Calculated properties

We ran HSE06 on Cl-decorated O vacancy near the interface of amorphous HfO2 on amorphous SiO2 (1.2 Å from interface 1 on the amorphous HfO2 side) (remark: one site in one model; the glass itself may hold the carrier; includes a wider rearrangement of the stack; this method missed its lab check) and found that its (+1/-1) charge transition level above the VBM of amorphous HfO2 is 4.84 eV.